First-principles data

Calculations on orthorhombic AgCNSe (Pnnm) (+2.4% biaxial strain in the (010) plane) with r2SCAN yield an atomic volume of 23 Å3/atom.
Calculations on monoclinic PtTaF6 (C2/m) with r²SCAN+rVV10 yield an atomic volume of 14 Å3/atom.
Calculations on tetragonal CuGa2Te4 (I-42m) (started as Fmm2) with rMS-RPBEl yield an atomic volume of 30 Å3/atom.
With PBEsol, we obtain for Co2PtNi2Al5 (I4mm) an atomic volume of 12 Å3/atom.
Calculations on La12NiAuIn4 (P-62m) with r²SCAN+rVV10 yield an atomic volume of 31 Å3/atom.
Calculations on tetragonal Fe4Pt4Ni (I4/mmm) (at 4 GPa) with PBEsol yield an atomic volume of 13 Å3/atom.
With PBEsol, we obtain for tetragonal WAl8 (I4/mmm) (-1% biaxial strain in the (001) plane) an atomic volume of 16 Å3/atom.
Calculations on tetragonal Ta4VMn5 (P4/mmm) with r2SCAN yield an atomic volume of 14 Å3/atom.
Calculations on orthorhombic Cs6O2ClBr (Cmmm) with r2SCAN yield an atomic volume of 37 Å3/atom.
With r²SCAN+rVV10, we obtain for trigonal CaPbZn2O2S2 (P3m1) an atomic volume of 18 Å3/atom.
Calculations on TiTaNiCu2 (P4/nmm) with PBEsol yield an atomic volume of 13 Å3/atom.
With r2SCAN, we obtain for trigonal Ni7PtSn8 (P-3m1) (-1.5% uniaxial strain along [1-100]) an atomic volume of 17 Å3/atom.